Computed values

At the r²SCAN level, monoclinic In6PNAs2Sb2 (Cm) (applied [100]–[010] shear of +3.6%) shows a strain energy of 3.890 meV atom⁻¹ and a shear stress σ_s of 1.263 GPa.
Experimentally, PtCu3 (Pm-3m) has a = 3.717 Å (cubic). At the GGA-PBEsol level, cubic PtCu3 (Pm-3m) shows a calculated density of 13.02 g/cm³, a mean NN distance of 2.591 Å, a lattice parameter a of 3.664 Å and an average distance from the Cu site to its 12 nearest neighbors of 2.591 Å.